Computed values

Mg2HfO4 [P4122], (001) surface by band alignment in G0W0 (on r²SCAN's bands) → ionisation energy of the most stable surface (G₀W₀) 7.97 eV, one-shot GW electron affinity at the most stable facet 0.35 eV
CdCu₂GeO₄ [C2/c] by r²SCAN → B0 149 GPa
Al₄OsRu₅Ti₂ [P-3m1] by SCAN → calculated electronic band gap 0.0 eV
WYN₃ [Ia-3] by HSE → calculated direct band gap 2.19 eV
ordered Mg₀.₅Zn₀.₅As [Pca2₁] by r²SCAN+rVV10 → volumetric mass density 4.81 g/cm³, energy above the convex hull of competing phases 81 meV atom⁻¹, crystal binding energy relative to isolated atoms 2.78 eV per atom
Be₃CoTi₄ [R-3m], (10-10) face by r²SCAN → work function Φ 3.8 eV
Mn₁₅BaS₁₆ [Cm] by r²SCAN → net spin moment 0.2 Bohr magnetons per atom
irarsite (IrAsS) [P2₁3] by G0W0 from r²SCAN (with r²SCAN's spin-orbit coupling added) → calculated lowest direct energy gap at the G0W0 level including spin–orbit interaction 2.67 eV, calculated difference between the direct and fundamental band gaps (G0W0+SOC) 0.51 eV
SrCa2GeI2 [Fddd] by r²SCAN+rVV10 → heat of formation -1.3 eV per atom
SnGaY₂ [P2₁/m] by GGA-PBEsol → volumetric mass density 6.12 g/cm³, energy above the convex hull of competing phases 0 meV atom⁻¹, N(EF) 0.71 per eV per atom
Ca2WTeO8 [I-4] by r²SCAN → net spin moment 0.0 Bohr magnetons per atom
TaO₂ [I4₁/a] by r²SCAN → heat of formation -2.9 eV per atom
Mo₂NbO₈F [P2₁/m] by r²SCAN+rVV10 → calculated electronic band gap 2.6 eV
MoTaO₄ [P-1] by HSE → heat of formation -2.4 eV per atom
NaV6S8 [P2] by r²SCAN → mean atomic volume 18 A^3/atom
MgTeO₃ [P6₃22] by r²SCAN+rVV10 → net spin moment 0.0 Bohr magnetons per atom